orthorhombic GeAsSe (Pnna), sodium interstitial (Na_i), each chemical potential set to the energy per atom of the pure element; HSE06 (remark: a lower state may be missing; not checked against measurements); formation energy (EF = Eg/2) -1.05 eV; most stable charge state with the Fermi level at midgap 1 e; defect formation energy at the valence band maximum (q = +1) -2.21 eV
wurtzite AlN, potassium interstitial (K_i), each chemical potential set to the energy per atom of the pure element; rev-vdW-DF2 with HSE06 band edges (remark: a lower state may be missing; not checked against measurements); formation energy (EF = Eg/2) 8.89 eV; most stable charge state with the Fermi level at midgap 1 e
3C-SiC (F-43m), P on C's site, with the pure elements as reservoirs; HSE06 (remark: not checked against measurements); formation energy (EF = Eg/2) 1.18 eV; most stable charge state with the Fermi level at midgap 1 e; defect formation energy at the valence band maximum (q = +1) 0.07 eV
rhombohedral AlF3, molybdenum interstitial (Mo_i), each chemical potential set to the energy per atom of the pure element; r2SCAN with HSE06 band edges (remark: a lower state may be missing; an unsure finite-size correction; not checked against measurements); formation energy (EF = Eg/2) 5.98 eV; most stable charge state with the Fermi level at midgap 2 e
o-HfO2 (Pca21), phosphorus interstitial (P_i), each chemical potential set to the energy per atom of the pure element; rev-vdW-DF2 with HSE06 band edges (remark: a lower state may be missing; not checked against measurements); formation energy (EF = Eg/2) 5.24 eV; most stable charge state with the Fermi level at midgap 3 e
corundum (Al2O3), silver-for-aluminum substitution (AgAl), each chemical potential set to the energy per atom of the pure element; r2SCAN with HSE06 band edges (remark: not checked against measurements); formation energy (EF = Eg/2) 9.21 eV; most stable charge state with the Fermi level at midgap -2 e
rutile SnO2, ruthenium interstitial (Ru_i), each chemical potential set to the energy per atom of the pure element; r2SCAN with HSE06 band edges (remark: a lower state may be missing; an unsure finite-size correction; not checked against measurements); formation energy (EF = Eg/2) 1.45 eV; most stable charge state with the Fermi level at midgap 3 e
rhombohedral ZnInGaO4 (R3m), vanadium-for-indium substitution, each chemical potential set to the energy per atom of the pure element; r2SCAN with HSE06 band edges (remark: not checked against measurements); formation energy (EF = Eg/2) -2.31 eV; most stable charge state with the Fermi level at midgap 1 e
rhombohedral Pb2ZrTiO6 (R3m), bismuth-for-lead substitution (BiPb), Wyckoff 3a site with 9 O neighbours, mean distance 2.77 Å, chemical potentials set to the elemental phases; r2SCAN with HSE06 band edges (remark: a lower state may be missing; not checked against measurements); formation energy (EF = Eg/2) 0.39 eV; most stable charge state with the Fermi level at midgap 1 e
tetragonal PbTiO3 (P4mm), carbon interstitial (C_i), each chemical potential set to the energy per atom of the pure element; rev-vdW-DF2 with HSE06 band edges (remark: a lower state may be missing; not checked against measurements); formation energy (EF = Eg/2) 2.97 eV; most stable charge state with the Fermi level at midgap 4 e
cadmoselite (CdSe), zinc-for-cadmium substitution (ZnCd), each chemical potential set to the energy per atom of the pure element; rev-vdW-DF2 with HSE06 band edges (remark: not checked against measurements); formation energy (EF = Eg/2) -0.24 eV; most stable charge state with the Fermi level at midgap 0.00 e
cubic In3AlAs4 (P-43m), carbon-for-arsenic substitution (CAs), ordered compound, μi set to the pure elements; rev-vdW-DF2 with HSE06 band edges (remark: not checked against measurements); formation energy (EF = Eg/2) 2.52 eV; most stable charge state with the Fermi level at midgap -1 e
rhombohedral GeTe, silver interstitial (Ag_i), each chemical potential set to the energy per atom of the pure element; HSE06 (remark: a lower state may be missing; not checked against measurements); formation energy (EF = Eg/2) 1.44 eV; most stable charge state with the Fermi level at midgap 1 e; defect formation energy at the valence band maximum (q = +1) 1.07 eV; defect formation energy at the valence band maximum (q = -1) 2.07 eV
Si-I, iodine at a substitutional site (ISi), each chemical potential set to the energy per atom of the pure element; rev-vdW-DF2 with HSE06 band edges (remark: not converged with the cell's size; not checked against measurements); formation energy (EF = Eg/2) 3.35 eV; most stable charge state with the Fermi level at midgap 1 e
cubic Sc2O3, copper interstitial (Cu_i), each chemical potential set to the energy per atom of the pure element; rev-vdW-DF2 with HSE06 band edges (remark: a lower state may be missing; not checked against measurements); formation energy (EF = Eg/2) 3.00 eV; most stable charge state with the Fermi level at midgap 1 e
tetragonal ZrO2 (P42/nmc), zinc interstitial (Zn_i), each chemical potential set to the energy per atom of the pure element; HSE06 (remark: a lower state may be missing; not checked against measurements); formation energy (EF = Eg/2) 1.79 eV; most stable charge state with the Fermi level at midgap 2 e; defect formation energy at the valence band maximum (q = +2) -3.95 eV; defect formation energy at the valence band maximum (q = 0) 6.13 eV
3R-MoS2 (R3m), B on S's site, on the 3a site with 3 Mo neighbours at a mean 2.40 Å, with the pure elements as reservoirs; HSE06 (remark: not checked against measurements); formation energy (EF = Eg/2) 3.26 eV; most stable charge state with the Fermi level at midgap -1 e; defect formation energy at the valence band maximum (q = -1) 3.93 eV
cubic CaF2, nitrogen interstitial (N_i), each chemical potential set to the energy per atom of the pure element; HSE06 (remark: a lower state may be missing; not checked against measurements); formation energy (EF = Eg/2) 7.12 eV; most stable charge state with the Fermi level at midgap 0.00 e; defect formation energy at the valence band maximum (q = +3) 0.83 eV; defect formation energy at the valence band maximum (q = +2) 1.25 eV; defect formation energy at the valence band maximum (q = +1) 3.29 eV; defect formation energy at the valence band maximum (q = 0) 7.12 eV
monoclinic InAl7N8 (Cm), iron-for-indium substitution (FeIn), ordered compound, μi set to the pure elements; HSE06 (remark: a hybrid suits this metal reservoir poorly; not checked against measurements); formation energy (EF = Eg/2) -0.80 eV; most stable charge state with the Fermi level at midgap 0.00 e; defect formation energy at the valence band maximum (q = +1) -1.13 eV; defect formation energy at the valence band maximum (q = 0) -0.80 eV; defect formation energy at the valence band maximum (q = -1) 2.51 eV
B-Nb2O5, hafnium-for-niobium substitution (HfNb), each chemical potential set to the energy per atom of the pure element; HSE06 (remark: a hybrid suits this metal reservoir poorly; not checked against measurements); formation energy (EF = Eg/2) -0.86 eV; most stable charge state with the Fermi level at midgap -1 e; defect formation energy at the valence band maximum (q = -1) 1.23 eV
ferroelectric LiTaO3 (R3c), ruthenium-for-tantalum substitution (RuTa), each chemical potential set to the energy per atom of the pure element; rev-vdW-DF2 with HSE06 band edges (remark: not checked against measurements); formation energy (EF = Eg/2) 7.62 eV; most stable charge state with the Fermi level at midgap 0.00 e
zinc-blende ZnTe, germanium-for-zinc substitution (GeZn), each chemical potential set to the energy per atom of the pure element; HSE06 (remark: not checked against measurements); formation energy (EF = Eg/2) 2.29 eV; most stable charge state with the Fermi level at midgap 0.00 e; defect formation energy at the valence band maximum (q = +2) 0.91 eV; defect formation energy at the valence band maximum (q = +1) 1.43 eV; defect formation energy at the valence band maximum (q = 0) 2.29 eV; defect formation energy at the valence band maximum (q = -2) 6.93 eV
cubic MgO (Fm-3m), gold interstitial (Au_i), each chemical potential set to the energy per atom of the pure element; r2SCAN with HSE06 band edges (remark: a lower state may be missing; not checked against measurements); formation energy (EF = Eg/2) 10.65 eV; most stable charge state with the Fermi level at midgap 1 e
orthorhombic HfZrO4 (Cmmm), tantalum interstitial (Ta_i), each chemical potential set to the energy per atom of the pure element; r2SCAN with HSE06 band edges (remark: a lower state may be missing; an unsure finite-size correction; not checked against measurements); formation energy (EF = Eg/2) -0.81 eV; most stable charge state with the Fermi level at midgap 5 e
wurtzite ZnO, titanium-for-zinc substitution (TiZn), each chemical potential set to the energy per atom of the pure element; r2SCAN with HSE06 band edges (remark: not checked against measurements); formation energy (EF = Eg/2) -5.18 eV; most stable charge state with the Fermi level at midgap 2 e
c-BAs, magnesium-for-boron substitution (MgB), each chemical potential set to the energy per atom of the pure element; HSE06 (remark: not checked against measurements); formation energy (EF = Eg/2) 2.53 eV; most stable charge state with the Fermi level at midgap -1 e; defect formation energy at the valence band maximum (q = 0) 3.01 eV; defect formation energy at the valence band maximum (q = -1) 3.45 eV
orthorhombic Si2ON2 (Cmc21), cobalt interstitial (Co_i), each chemical potential set to the energy per atom of the pure element; HSE06 (remark: a lower state may be missing; a hybrid suits this metal reservoir poorly; not checked against measurements); formation energy (EF = Eg/2) 2.30 eV; most stable charge state with the Fermi level at midgap 1 e; defect formation energy at the valence band maximum (q = +2) -2.89 eV; defect formation energy at the valence band maximum (q = +1) -1.00 eV; defect formation energy at the valence band maximum (q = -1) 8.30 eV; defect formation energy at the valence band maximum (q = -2) 13.79 eV
C-type Y2O3, carbon interstitial (C_i), each chemical potential set to the energy per atom of the pure element; HSE06 (remark: a lower state may be missing; not checked against measurements); formation energy (EF = Eg/2) 4.12 eV; most stable charge state with the Fermi level at midgap 2 e; defect formation energy at the valence band maximum (q = +4) -6.53 eV; defect formation energy at the valence band maximum (q = +2) -1.53 eV; defect formation energy at the valence band maximum (q = +1) 1.70 eV; defect formation energy at the valence band maximum (q = 0) 5.26 eV
monoclinic Al7BN8 (Cm), magnesium-for-boron substitution (MgB), ordered compound, μi set to the pure elements; r2SCAN with HSE06 band edges (remark: not converged with the cell's size; not checked against measurements); formation energy (EF = Eg/2) -1.44 eV; most stable charge state with the Fermi level at midgap -1 e
tetragonal BaTiO3 (P4mm), interstitial Cl, with the pure elements as reservoirs; HSE06 (remark: the perfect host is probably unstable at 0 K; a lower state may be missing; the guest may have taken a host atom's site; not checked against measurements); formation energy (EF = Eg/2) 3.53 eV; most stable charge state with the Fermi level at midgap 1 e; defect formation energy at the valence band maximum (q = +1) 1.84 eV; defect formation energy at the valence band maximum (q = -1) 6.63 eV
tetragonal GeSi3 (P-4m2), argon interstitial (Ar_i), ordered compound, μi set to the pure elements; HSE06 (remark: a lower state may be missing; not checked against measurements); formation energy (EF = Eg/2) 6.07 eV; most stable charge state with the Fermi level at midgap 0.00 e; defect formation energy at the valence band maximum (q = 0) 6.07 eV
bixbyite Dy2O3, yttrium-for-dysprosium substitution (YDy), Wyckoff 8a site with 6 O neighbours, mean distance 2.28 Å, chemical potentials set to the elemental phases; rev-vdW-DF2 with HSE06 band edges (remark: the guest's 4f shell is frozen; not checked against measurements); formation energy (EF = Eg/2) -0.31 eV; most stable charge state with the Fermi level at midgap 0.00 e